Simulation summary

DFT-HSE06 predicts that the F_i–B_Si center in 4H-carborundum (4H polytype, charge -1, spin 1/2, on the quasi-cubic site of Si, about C1 symmetry, nucleus: Si with 4 C at 1.80 to 1.91 Å, 1.8 Å from the atom with the most spin) (remark: this charge is never the stable one; the isotropic part lacks core polarization) has a principal ²⁹Si hyperfine value (smallest in size) of -4.13 MHz, a principal ²⁹Si hyperfine value (middle in size) of -6.00 MHz and a principal ²⁹Si hyperfine value (largest in size) of -13.0 MHz.